First-principles data

HSE06 on r²SCAN geometries predicts that an O atom (bonded to 2 In and 1 Ga; 4.00 Å from the defect) at interstitial H (charge -1; as a hydroxyl; nearest metals Ga at 2.4 Å, Ga at 2.4 Å, Zn at 2.5 Å, In at 3.1 Å and In at 3.2 Å) in amorphous InGaZnO4 (cooled at 3 K/ps) (remark: such values missed their lab check; a learned potential made the glass; metals trap two of the electrons, and in HSE06 such forms are almost never as stable as charge +1; includes a lasting rearrangement of the glass) has an oxygen-17 quadrupolar coupling C_Q of 4.15 MHz.
LAK on r²SCAN geometries predicts that an O atom (bonded to 4 In; 3.48 Å from the defect) at interstitial H (charge -1; as a hydroxyl; nearest metals In at 2.5 Å, In at 2.6 Å, In at 2.6 Å, In at 2.7 Å and In at 3.0 Å) in amorphous indium-zinc oxide (5:1 In:Zn) (remark: such values missed their lab check; a learned potential made the glass; it may ionize in a larger cell; metals trap two of the electrons, and in HSE06 such forms are almost never as stable as charge +1; includes a lasting rearrangement of the glass) has an oxygen-17 quadrupolar coupling C_Q of -1.68 MHz.
LAK on r²SCAN geometries gives an O atom (bonded to 2 Ga and 1 Zn; 3.82 Å from the defect) at interstitial H (charge +1; as a hydroxyl; nearest metals Ga at 2.4 Å, In at 2.6 Å, In at 2.7 Å, In at 2.9 Å and In at 3.0 Å) in amorphous oxide with a metal composition of In:Ga:Zn = 1:2:1 (remark: such values missed their lab check; a learned potential made the glass) an oxygen-17 quadrupolar coupling C_Q of 4.94 MHz.
r²SCAN gives an O atom (bonded to 2 In and 1 Zn; 3.41 Å from the defect) at an O vacancy holding one H (charge +1; as H on metal; the missing O was bonded to 2 In, 1 Ga and 1 Zn; nearest metals Zn at 2.0 Å, In at 2.1 Å, Ga at 2.3 Å, In at 2.5 Å and Zn at 3.2 Å) in amorphous In-Ga-Zn oxide (In:Ga:Zn = 3:1:2) (remark: such values missed their lab check; a learned potential made the glass) an oxygen-17 quadrupolar coupling C_Q of 5.34 MHz and an asymmetry ηQ of the quadrupole coupling tensor of 0.58.
HSE06 on r²SCAN geometries gives an O atom (bonded to 1 In and 3 Zn; 3.25 Å from the defect) at interstitial H (charge +1; as a hydroxyl; nearest metals Zn at 2.5 Å, Zn at 2.5 Å, In at 2.8 Å, In at 2.9 Å and In at 3.1 Å) in amorphous In-Zn oxide (In:Zn = 1:1) (remark: such values missed their lab check; a learned potential made the glass) an oxygen-17 quadrupolar coupling C_Q of -2.18 MHz.